Within PBE0, Sr on Hf's site in HfZrO4 (Pc) (an ordered alloy) (remark: the host may rearrange around Sr_Hf(+1)) is found to have a transition level ε(+/0) measured from the VBM of 1.08 eV.